DFT results

Task: estimate the r2SCAN+rVV10 result for RbRa2SbBr2 (P63/mmc).
Answer: formation enthalpy -1.75 eV atom⁻¹

Task: estimate the HSE06 result for Ra2AcSbO6 (P2_1, No. 4).
Answer: computed min. direct gap 4.84 eV, D_calc 8.50 g/cm3 and E_compound − E_competing phases 84 meV per atom

Q: What does r2SCAN+rVV10 give for U3CuSb5 (P6_3/mcm, No. 193)?
A: The D_calc is 10.35 g/cm3, the E_compound − E_competing phases is 93 meV per atom, the atomization energy per atom is 4.46 eV atom⁻¹ and the DOS at the Fermi level is 0.91 per eV per atom.

Q: What does r2SCAN+rVV10 give for FeVOF6 (Cmc2_1, No. 36)?
A: The formation enthalpy is -2.74 eV atom⁻¹.

Q: What does r²SCAN give for Zr3Ni2PtAl3 (P-62m, No. 189)?
A: The bulk modulus B is 151 GPa.

Task: estimate the PBE result for cubic LaTiO3 (Pm-3m) (no spin).
Answer: formation enthalpy -3.17 eV atom⁻¹

Task: estimate the r²SCAN result for CaSc3NiSi5 (Pmmn, No. 59).
Answer: cell volume per atom 17.5 Å³ per atom

Task: estimate the PBE result for BiAlBr6 (P-1, No. 2).
Answer: formation enthalpy -0.93 eV atom⁻¹

Task: estimate the HSE06 result for KSn (C2/c, No. 15).
Answer: computed bandgap energy 1.12 eV

Q: What does r²SCAN give for Y3Pt6Al5 (Immm, No. 71)?
A: The D_calc is 10.34 g/cm3, the E_compound − E_competing phases is 108 meV per atom, the atomization energy per atom is 5.73 eV atom⁻¹ and the DOS at the Fermi level is 0.48 per eV per atom.

Q: What does r²SCAN give for Ta4AlC3 (P63/mmc)?
A: The formation enthalpy is -0.65 eV atom⁻¹.

Task: estimate the r2SCAN+rVV10 result for MnFeRhCl6 (P2_12_12, No. 18).
Answer: net magnetic moment μ 0.00 Bohr magnetons per atom